Simulation summary

Compound  System  Functional  Remark  Result
pristine Ru(10-10)  reaction Ru(EtCp)2 → C14H17Ru* + H* (by C-H scission; Ru(EtCp)2 = bis(ethylcyclopentadienyl)ruthenium), A = 0.92 nm² per cell  r2SCAN+rVV10  crowded by its periodic images; its electronic state is in doubt; r2SCAN+rVV10's magnetism here may be an artefact  Bader charge of the reacting Ru atom at the transition state 0.11 e; Bader charge of the reacting C atom at the transition state -0.27 e; Bader charge of the reacting H atom at the transition state -0.05 e
model ruthenium native oxide, disordered RuO₂ on Ru(0001), OH density 3.8 per nm²  reaction HfCpCl3 → Hf(C5H5)Cl2* + Cl* (HfCpCl3 = trichloro(cyclopentadienyl)hafnium), A = 1.57 nm² per cell  r2SCAN+rVV10  an unconfirmed saddle; one patch of a glass that a learned potential made  Bader charge of the reacting Ru atom at the transition state 1.33 e; Bader charge of the reacting O atom at the transition state -1.16 e; Bader charge of the reacting Hf atom at the transition state 2.43 e; Bader charge of the reacting Cl atom at the transition state -0.62 e